Compound	Symmetry	Case	Functional	Result
tetragonal CuW8Ta5	P4/mmm	-	r2SCAN	average volume per atom 16.3 A^3/atom
trigonal Cu2Pb4Se5	P-3m1	-	r2SCAN with the gap of HSE06, with independent particles	optical constant k of the film at 365 nm 2.88; film refractive index at 365 nm 3.81
CaY3O2N2	C2/m	(201) surface	r2SCAN	electron work function 2.74 eV
orthorhombic TcPaGe	Pnma	-	PBEsol	B_0 159 GPa
trigonal V6NbTa3Ge2	P3m1	-	r2SCAN	shear modulus 70 GPa; modulus of elasticity in tension 187 GPa
(110)-oriented CaGeO3 garnet surface	-	-	r2SCAN	surface energy per unit area 1.47 J/m^2
monoclinic WCs2O4	C2/m	-	r2SCAN	shear modulus 8 GPa; modulus of elasticity in tension 22 GPa
(110)-oriented orthorhombic FeSi2 surface	-	spin polarisation off	r2SCAN	surface energy per unit area 1.91 J/m^2
trigonal Re2CrMgLi2B6P12	P31m	-	HSE06	calculated density 4.69 g/cm³; formation energy with respect to competing phases 92 meV atom⁻¹
rhombohedral Ta7MgO12	R3	-	PBEsol	average volume per atom 13.2 A^3/atom
trigonal V4Nb2O9	P3c1	-	r2SCAN+U	max. atomic moment 2.03 μB; volume magnetization μ_0M 0.00 T; magnetic energy difference ΔE = E_other − E_FM (lowest-energy other order) -181 meV per magnetic atom
tetragonal InPSe2S2	P-4	-	r2SCAN, static, by perturbation theory	max. static d_eff (all polarizations parallel) 53.16 pm/V; powder-averaged static SHG coefficient 38.91 pm/V